{"compound": "reaction Ni(iPr-amd)2(g) + 1/3 Si3H8(g) → NiSi(s) + 2 CH3CH(CH3)NCHCH3(g) + 4/3 CH3CCH(g) + 2 HCN(g) + 11/3 H2(g)", "system": "iPr-amd: N,N'-diisopropylacetamidinate", "method": "RPBE//rev-vdW-DF2", "remark": "this method missed its lab check, putting depositions too far uphill", "ZPE-uncorrected reaction energy (electronic energies only) [eV]": 3.96, "free energy change of the reaction at 200 °C, 1 bar of each gas [eV]": -2.59, "free energy change of the reaction at 300 °C, 1 bar of each gas [eV]": -3.74, "free energy change of the reaction at 400 °C, 1 bar of each gas [eV]": -4.89}
{"compound": "reaction Ti(N(CH3)2)2Cl2(g) + 4 SiH3N(CH3)2(g) → TiSi2(s) + 6 CH3NCH2(g) + 2 SiH3Cl(g) + 6 H2(g)", "method": "r2SCAN+rVV10//rev-vdW-DF2", "remark": "this method missed its lab check, putting depositions too far uphill", "ZPE-uncorrected reaction energy (electronic energies only) [eV]": 9.60, "free energy change of the reaction at 200 °C, 1 bar of each gas [eV]": 2.87, "free energy change of the reaction at 300 °C, 1 bar of each gas [eV]": 1.72, "free energy change of the reaction at 400 °C, 1 bar of each gas [eV]": 0.55}
{"compound": "reaction 1/2 [RhCl(CO)2]2(g) + 1/6 SiH4(g) → Rh(s) + 1/6 SiCl2(g) + 2 CO(g) + 2/3 HCl(g)", "method": "RPBE//rev-vdW-DF2", "remark": "this method missed its lab check, putting depositions too far uphill", "ZPE-uncorrected reaction energy (electronic energies only) [eV]": 1.69, "free energy change of the reaction at 200 °C, 1 bar of each gas [eV]": 0.11, "free energy change of the reaction at 300 °C, 1 bar of each gas [eV]": -0.19, "free energy change of the reaction at 400 °C, 1 bar of each gas [eV]": -0.48}
{"compound": "reaction Ti(N(CH3)2)3Cp(g) + SiCl4(g) → TiSi(s) + 4 C2H4(g) + 3 HCN(g) + 4 HCl(g)", "method": "rev-vdW-DF2", "remark": "this method missed its lab check, putting depositions too far uphill", "ZPE-uncorrected reaction energy (electronic energies only) [eV]": 11.09, "free energy change of the reaction at 200 °C, 1 bar of each gas [eV]": 3.57, "free energy change of the reaction at 300 °C, 1 bar of each gas [eV]": 2.19, "free energy change of the reaction at 400 °C, 1 bar of each gas [eV]": 0.82}
{"compound": "reaction 13/3 Al(CH3CH(CH2)CH3)3(g) + [RuCl2(CO)3]2(g) → Ru2Al3(s) + 4/3 AlCl3(g) + 13 CH3C(CH2)CH3(g) + 6 CO(g) + 13/2 H2(g)", "method": "r2SCAN+rVV10//rev-vdW-DF2", "remark": "this method missed its lab check, putting depositions too far uphill", "ZPE-uncorrected reaction energy (electronic energies only) [eV]": 9.14, "free energy change of the reaction at 200 °C, 1 bar of each gas [eV]": -8.18, "free energy change of the reaction at 300 °C, 1 bar of each gas [eV]": -11.31, "free energy change of the reaction at 400 °C, 1 bar of each gas [eV]": -14.42}
{"compound": "reaction WOF4(g) + 3/2 N2H4(g) → W(s) + 3/2 N2(g) + H2O(g) + 4 HF(g)", "method": "RPBE//rev-vdW-DF2", "remark": "this method missed its lab check, putting depositions too far uphill", "ZPE-uncorrected reaction energy (electronic energies only) [eV]": 1.47, "free energy change of the reaction at 200 °C, 1 bar of each gas [eV]": -1.45, "free energy change of the reaction at 300 °C, 1 bar of each gas [eV]": -2.00, "free energy change of the reaction at 400 °C, 1 bar of each gas [eV]": -2.55}
{"compound": "the reaction 5 AlH3(N(CH3)3)(g) + ZrI4(g) → ZrAl3(s) + 2 AlHI2(g) + 5 N(CH3)3(g) + 13/2 H2(g)", "method": "r2SCAN+rVV10//rev-vdW-DF2", "remark": "this method missed its lab check, putting depositions too far uphill", "ZPE-uncorrected reaction energy (electronic energies only) [eV]": 0.58, "free energy change of the reaction at 200 °C, 1 bar of each gas [eV]": -4.17, "free energy change of the reaction at 300 °C, 1 bar of each gas [eV]": -5.08, "free energy change of the reaction at 400 °C, 1 bar of each gas [eV]": -6.00}
{"compound": "reaction Mo(N(CH3)2)4(g) + 2 CH3OH(g) → Mo(s) + 4 HN(CH3)2(g) + 2 HCHO(g)", "method": "optB88-vdW//rev-vdW-DF2", "remark": "this method missed its lab check, putting depositions too far uphill", "ZPE-uncorrected reaction energy (electronic energies only) [eV]": 0.91, "free energy change of the reaction at 200 °C, 1 bar of each gas [eV]": -1.42, "free energy change of the reaction at 300 °C, 1 bar of each gas [eV]": -1.87, "free energy change of the reaction at 400 °C, 1 bar of each gas [eV]": -2.31}
{"compound": "reaction 2 Ni(EtCp)2(g) + 54 Al(CH3)2Cl(g) → Ni2Al3(s) + 24 AlH(CH3)2(g) + 27 Al(CH3)Cl2(g) + 18 C2H2(g) + 25 CH3(g)", "method": "rev-vdW-DF2", "remark": "this method missed its lab check, putting depositions too far uphill", "ZPE-uncorrected reaction energy (electronic energies only) [eV]": 102.96, "free energy change of the reaction at 200 °C, 1 bar of each gas [eV]": 70.44, "free energy change of the reaction at 300 °C, 1 bar of each gas [eV]": 65.05, "free energy change of the reaction at 400 °C, 1 bar of each gas [eV]": 59.58}
{"compound": "reaction Ru(acac)2(CO)2(g) + Al(CH3CH(CH2)CH3)3(g) → RuAl(s) + 9/2 CH3C(CH2)CH3(g) + 6 CO(g) + 5/2 H2(g)", "system": "acac: acetylacetonate", "method": "RPBE//rev-vdW-DF2", "remark": "this method missed its lab check, putting depositions too far uphill", "ZPE-uncorrected reaction energy (electronic energies only) [eV]": 5.47, "free energy change of the reaction at 200 °C, 1 bar of each gas [eV]": -3.63, "free energy change of the reaction at 300 °C, 1 bar of each gas [eV]": -5.28, "free energy change of the reaction at 400 °C, 1 bar of each gas [eV]": -6.93}
{"compound": "reaction CoH(PF3)4(g) + Si2H6(g) → CoSi2(s) + 4 PF3(g) + 7/2 H2(g)", "method": "rev-vdW-DF2", "remark": "this method missed its lab check, putting depositions too far uphill", "ZPE-uncorrected reaction energy (electronic energies only) [eV]": 0.19, "free energy change of the reaction at 200 °C, 1 bar of each gas [eV]": -3.71, "free energy change of the reaction at 300 °C, 1 bar of each gas [eV]": -4.44, "free energy change of the reaction at 400 °C, 1 bar of each gas [eV]": -5.16}
{"compound": "the reaction 19/2 ScSi(s) + Sc(MeCp)3(g) → 21/2 ScH2(s) + 19/2 SiC(s) + 17/2 C(s)", "method": "RPBE//rev-vdW-DF2", "remark": "this method missed its lab check, putting depositions too far uphill", "ZPE-uncorrected reaction energy (electronic energies only) [eV]": -2.42, "free energy change of the reaction at 200 °C, 1 bar of each gas [eV]": -1.66, "free energy change of the reaction at 300 °C, 1 bar of each gas [eV]": -1.08, "free energy change of the reaction at 400 °C, 1 bar of each gas [eV]": -0.51}
{"compound": "reaction Ni(acac)2(g) + 6 Zn(C2H5)2(g) → Ni(s) + 6 Zn(g) + 15 C2H4(g) + 4 CO(g) + 7 H2(g)", "system": "acac: acetylacetonate", "method": "optB88-vdW//rev-vdW-DF2", "remark": "this method missed its lab check, putting depositions too far uphill", "ZPE-uncorrected reaction energy (electronic energies only) [eV]": 18.55, "free energy change of the reaction at 200 °C, 1 bar of each gas [eV]": 0.24, "free energy change of the reaction at 300 °C, 1 bar of each gas [eV]": -3.08, "free energy change of the reaction at 400 °C, 1 bar of each gas [eV]": -6.37}
{"compound": "the reaction Ir(hfac)(CO)2(g) + 3 CH3OH(g) → Ir(s) + 3/2 C2H2(g) + 7 CO(g) + 2 H2(g) + 6 HF(g)", "system": "hfac: hexafluoroacetylacetonate", "method": "r2SCAN+rVV10//rev-vdW-DF2", "remark": "this method missed its lab check, putting depositions too far uphill", "ZPE-uncorrected reaction energy (electronic energies only) [eV]": 9.50, "free energy change of the reaction at 200 °C, 1 bar of each gas [eV]": -0.56, "free energy change of the reaction at 300 °C, 1 bar of each gas [eV]": -2.39, "free energy change of the reaction at 400 °C, 1 bar of each gas [eV]": -4.22}
{"compound": "reaction Ru(acac)3(g) + 2 CH3OH(g) → Ru(s) + Hacac(g) + 9/2 CH3CHO(g) + 3/2 CH2CO(g)", "system": "Hacac: acetylacetone (enol), acac: acetylacetonate", "method": "optB88-vdW//rev-vdW-DF2", "remark": "this method missed its lab check, putting depositions too far uphill", "ZPE-uncorrected reaction energy (electronic energies only) [eV]": 3.37, "free energy change of the reaction at 200 °C, 1 bar of each gas [eV]": -0.61, "free energy change of the reaction at 300 °C, 1 bar of each gas [eV]": -1.33, "free energy change of the reaction at 400 °C, 1 bar of each gas [eV]": -2.04}